{"compound": "CdCuAgSiTe4", "space_group": "#82", "system": "Si-site Bi (BiSi), 1 in 5", "method": "r²SCAN", "lattice constant a [Å]": 6.297, "lattice constant c [Å]": 12.28, "mean distance from the doped site to its 4 nearest neighbours [Å]": 2.952, "change in volume per atom [%]": 2.502}
{"compound": "Mo4W3Ta", "space_group": "#47", "system": "Mo-site vanadium (next to 8 W), 1 in 16", "method": "r2SCAN+SOC", "remark": "doubtful: it includes the strain energy of another functional's geometry", "substitution energy [eV]": -0.25}
{"compound": "AlIn2P3", "space_group": "#20", "system": "neutral P-on-Al antisite (PAl), 24-atom cell, from the pure elements", "method": "PBEsol+D3(BJ)", "remark": "doubtful: it includes the strain energy of another functional's geometry", "formation energy [eV]": 2.88}
{"compound": "Al2PtHf6", "space_group": "#189", "system": "Al-site Zn (ZnAl), 1 in 6", "method": "r²SCAN", "lattice constant a [Å]": 7.903, "lattice constant c [Å]": 3.341, "mean distance from the doped site to its 9 nearest neighbours [Å]": 2.921, "change in volume per atom [%]": -0.272}